Simulation summary

crystal; space group; system; functional; result
Bi3 Sr1; No. 221; -; r²SCAN+rVV10; ΔHf -0.51 eV/atom
CuAu3; Pm-3m; -; PBEsol+SOC; ħω_ph at 50% of cumulative ρ(77 K) 8.9 meV
Cd1 Sn1 Te4 Tl2; No. 121; n-type carriers; HSE06+SOC; "(S²σ/τ)_max at room temperature 12 ×10¹⁰ W/(m K² s); (S²σ/τ)_max at T = 600 K 31 ×10¹⁰ W/(m K² s); (S²σ/τ)_max at T = 900 K 49 ×10¹⁰ W/(m K² s)"
CoRu3; P-6m2; at 300 K; r²SCAN; "third-order force as a percentage of the second-order force for classical thermal displacements 14; percentage contribution of four-phonon processes to the scattering of heat-carrying phonons 13; off-diagonal contribution to lattice thermal conductivity in percent 1"